compound; space group; method; V/N [Å^3/atom]
H7 K3 Si1; No. 127; PET-MAD-S 1.6 (machine-learned potential); 13.9